DFT results

amorphous-phase InGaZnO4, O atom (bonded to 1 In, 1 Ga and 2 Zn; to 1 In, 1 Ga and 1 Zn without the defect; 3.92 Å from the defect) at interstitial H (charge +1; as a hydroxyl; nearest metals Zn at 2.2 Å, In at 2.6 Å, Ga at 2.7 Å, In at 2.8 Å and Ga at 2.9 Å) by r2SCAN (remark: not checked against measurements; a learned potential made the glass; without the cell's charged background, about 0.2 eV higher per unit of positive charge; with the core hole its sign may differ) → initial-state O 1s core-level binding energy shift relative to the O average in the defect-free film 0.49 eV, defect-induced initial-state shift in the O 1s binding energy of the same atom 0.44 eV